First-principles data

When the abstraction ReF<sub>6</sub>(g) + CH<sub>3</sub>(g) → ReF<sub>5</sub>(g) + CH<sub>3</sub>F(g) is calculated with ωB97X-D3(BJ), the r(Re–F) of the reacting bond in the first reactant is 1.82 Å, the Re-F Mayer BO (reacting bond, reactant 1) is 1.07 and the Hirshfeld charge of Re in the first reactant is 0.92 e.